Formula	Case	Functional	Remark	Result
vacuum-separated Hf0.5Zr0.5O2 (101) slab containing 12 cation planes and constructed from the non-centrosymmetric orthorhombic structure (space group Pca2_1)	[001] polar axis, Hf and Zr on alternating atomic planes, adsorption of 3 H2O per face plus transfer of 1 H⁺ from the positive to the negative face in each 37 Å² cell	one-shot HSE06 on r2SCAN+rVV10 orbitals and geometries	not checked against measurements; some molecules are loosely bound and turn easily; sensitive to the arrangement of H; the k-mesh can miss a band edge	bulk-referenced electron affinity (positive polarization face) 0.65 eV; electron affinity (EA) based on the bulk conduction band edge, on the face with negative polarisation charge 0.81 eV
acetic acid adsorbed on α-cristobalite SiO2(101) with 4.9 F per nm²	0.61 intact molecules per nm²	RPA@PBEsol//r2SCAN+rVV10	not checked against measurements	adsorption energy, negative when adsorption is favourable -0.41 eV
clean (110)-oriented GaAs surface	surface Ga atom (bonded to 3 As, and to Cl of the adsorbate; 0.3 Å below the adsorbate-free surface's top heavy atom) beside reacted HCl (split into Cl (on Ga) and H (on As)), surface concentration Γ = 0.74 nm⁻²	HSE06 ΔSCF on r2SCAN+rVV10 geometries	its lab check passed, but had no case like this; other products may be lower	Ga 2p3/2 core-level shift with respect to the substrate line -0.26 eV
H-covered In0.5Ga0.5P(001)-2×2	reaction AsH3(g) + H* → AsH2* + H2(g) (exchange with a surface group; the molecule's H atom bonds to the surface group's H atom, and the rest of the molecule stays on the surface) at a surface P atom, one H on each dimer, 1.28 nm² cell	transition-state theory on ωB97M-V//r2SCAN+rVV10	not checked against measurements; one random arrangement of the alloy	base-10 logarithm of the per-site rate (s⁻¹, per free site) of barrier crossing from the gas at 1 Torr and 400 °C -9.8; base-10 logarithm of the per-site rate (s⁻¹, per free site) of barrier crossing from the gas at 1 Torr and 550 °C -7.5; base-10 logarithm of the per-site rate (s⁻¹, per free site) of barrier crossing from the gas at 1 Torr and 700 °C -5.9; log k (base 10, s⁻¹) referenced to the adsorbed state, T = 400 °C -2.9; log k (base 10, s⁻¹) referenced to the adsorbed state, T = 550 °C -0.2; log k (base 10, s⁻¹) referenced to the adsorbed state, T = 700 °C 1.6
bond cleavage in isolated SbH⁻ to give Sb + H⁻	-	ωB97M-V//ωB97X-D3(BJ)	not checked against measurements	ΔE_diss(0 K) 3.02 eV
the gas-phase dissociative electron attachment e⁻ + Ti(NEtMe)2 → Ti(NEtMe)⁻ + NEtMe	-	PBE0-D3(BJ)//ωB97X-D3(BJ)	not checked against measurements	thermodynamic threshold (T = 0 K) 2.90 eV
the reaction CH2C(O)CHC(CH2)O* → CH2C(CH)O* + CH2CO* on Ru(10-15)	-	harmonic transition-state theory on optB88-vdW//rev-vdW-DF2	the same calculation in rev-vdW-DF2 missed its lab check on barriers	log10 k_fwd (s⁻¹) at 200 °C 1.2; log10 k_fwd (s⁻¹) at 300 °C 3.4; log10 k_fwd (s⁻¹) at 400 °C 4.9; common logarithm of the rate constant of the back reaction in s⁻¹ per site, at 300 °C and unit coverages 6.2
stepped H-terminated 4H-SiC(0001) surface with bilayer-high steps	reaction Cl(g) + H* → HCl(g) (abstraction by a radical) at a surface C atom at a step's edge, 2.62 nm² slab cell	HSE06-D3(BJ)//r2SCAN+rVV10	r2SCAN+rVV10 missed its lab check on barriers; a barrierless path may exist; a higher saddle may lie on the way; other bonds change too	activation energy from the start of the reaction path 0.68 eV; saddle-point energy relative to the separated reactants -0.26 eV; activation energy of the reverse reaction starting from an intermediate 0.49 eV; energetic span δE, max(Ej − Ei) with state j after state i, desorption included 0.87 eV